Calculations on planar-constrained hexagonal h-AlN with 8.33% of the cations replaced by Ca and 8.33% by Zr (film constrained in plane to the (0001) net of the wurtzite phase, equibiaxial strain +3%, alloy modeled by one Al40Ca4Zr4N48 SQS) with HSE06 on r2SCAN+rVV10 geometries (remark: this method missed its lab check) yield a computed band gap (counting any defect levels) of 2.7 eV.
With r2SCAN on HSE06 geometries, we obtain for Lu at the Hf position adjacent to Ti at the Hf position in monoclinic HfO2 (space group P2_1/c) (charge +2, spin 3/2, about C1 symmetry, nucleus: Ti with 7 O at 1.83 to 2.21 Å, part of the defect, 2.12 Å from the atom with the most spin) (remark: transition-metal guests' couplings missed their lab check; the orbital term is left out, and may be large; in a test radical the isotropic part was over 25% off the all-electron value) an axial ⁴⁷Ti hyperfine coupling b (A∥ = a + 2b) of -0.03 MHz.
Calculations on a Ga atom (bonded to 4 O; 3.34 Å from the defect) at an O vacancy (charge 0; the missing O was bonded to 2 In and 1 Ga; nearest metals Ga at 1.4 Å, In at 2.1 Å, In at 2.5 Å, Ga at 2.9 Å and Ga at 3.3 Å) in amorphous oxide of In and Ga in the atomic ratio 1:2 with HSE06 on r2SCAN geometries (remark: such values missed their lab check; a learned potential made the glass) yield a quadrupole coupling C_Q of ⁷¹Ga of 23.5 MHz.
With HISS, we obtain for the H-decorated N vacancy close to the interface of Si3N4 on Si(001) (within non-crystalline Si3N4, 0.3 Å from interface no. 1) (remark: one site in one model; the passivant doesn't stay bonded at the defect; the defect moves or rebonds away from this site; includes a wider rearrangement of the stack; its depth differs with its charge; the same calculation in HSE06 missed its lab check) a transition level above valence band of Si (+2/0) of 1.07 eV.
With RPBE//rev-vdW-DF2, we obtain for CHCCCH/Ir(100) (remark: the same calculation in rev-vdW-DF2 missed its lab check on binding energies) a harmonic free energy of adsorption at 10 Pa (200 °C) of -2.53 eV, a harmonic free energy of adsorption at 10 Pa (300 °C) of -2.24 eV and a harmonic free energy of adsorption at 10 Pa (400 °C) of -1.95 eV.
With RPBE//rev-vdW-DF2, we obtain for the reaction CH3CH2I* → C2H5* + I* on Mo(110) precovered with 10.7 CO per nm² (1.12 nm² cell) (remark: not checked against measurements) a reaction energy (each species adsorbed separately) of 0.39 eV.
With RPBE//rev-vdW-DF2, we obtain for the reaction Ru(acac)3(g) + 2 Al(CH3)3(g) → RuAl(s) + Al(acac)(CH3)2(g) + 5/2 CHCCCH(g) + 4 CO(g) + 21/2 H2(g) (acac: acetylacetonate) (remark: this method missed its lab check, putting depositions too far uphill) an electronic reaction energy of 13.75 eV, a reaction free energy with each gas at 1 bar (200 °C) of 1.72 eV, a reaction free energy with each gas at 1 bar (300 °C) of -0.28 eV and a reaction free energy with each gas at 1 bar (400 °C) of -2.30 eV.
Calculations on an O atom (bonded to 2 In and 1 Ga; 3.51 Å from the defect) at interstitial H (charge -1; as a hydroxyl; nearest metals Zn at 2.4 Å, In at 2.6 Å, In at 2.7 Å, In at 3.0 Å and In at 3.3 Å) in amorphous oxide with a metal composition of In:Ga:Zn = 4:1:1 with LAK on r2SCAN geometries (remark: such values missed their lab check; a learned potential made the glass; metals trap two of the electrons, and in HSE06 such forms are almost never as stable as charge +1; includes a lasting rearrangement of the glass) yield a quadrupole coupling C_Q of ¹⁷O of 4.48 MHz.
Calculations on an O atom (bonded to 4 Zn; 2.50 Å from the defect) at interstitial H (charge -1; as H on metal; nearest metals Zn at 1.7 Å, In at 1.9 Å, Zn at 2.7 Å, Zn at 2.8 Å and Zn at 3.0 Å) in amorphous oxide of In and Zn in the atomic ratio 1:5 with HSE06 on r2SCAN geometries (remark: such values missed their lab check; a learned potential made the glass; usually not the lowest form at this charge; includes a lasting rearrangement of the glass) yield a quadrupole coupling C_Q of ¹⁷O of -1.76 MHz.
Calculations on an O atom (bonded to 1 In and 3 Zn; 3.09 Å from the defect) at two interstitial H from a split H2 (charge 0; as one H on metal and a hydroxyl; the metals nearest to either H are Zn at 1.6 Å, Zn at 1.7 Å, Zn at 2.5 Å, Zn at 2.5 Å and In at 2.7 Å) in amorphous In-Zn oxide (In:Zn = 1:3) with LAK on r2SCAN geometries (remark: such values missed their lab check; a learned potential made the glass; includes a lasting rearrangement of the glass) yield a quadrupole coupling C_Q of ¹⁷O of -2.05 MHz.
Calculations on a silicon dangling bond back-bonded to three carbon atoms near the interface of SiO2 on the polar basal faces of 4H-SiC (model #3) (0.6 Å into the 4H-SiC from interface 1, the Si face, (0001), of 4H-SiC against SiO2, total charge 0, reaction: Si• + H2O → Si-OH + H) with HISS (remark: one path at one site in one model; the released atom ends up bonded, not free; the top is that of the reactants' approach, before the bond breaks; not checked against measurements) yield an energy of the transition state relative to the neutral dangling bond alone and H2O in the gas of 0.18 eV.
With r2SCAN on HSE06 geometries, we obtain for O at a substitutional site adjacent to O at a substitutional site in cubic diamond (C) (charge +1, spin 1/2, about Cs symmetry, nucleus: C with 3 C at 1.47 to 1.49 Å, with the most spin) a net spin on the atom (in its Voronoi cell) of 0.644 electrons.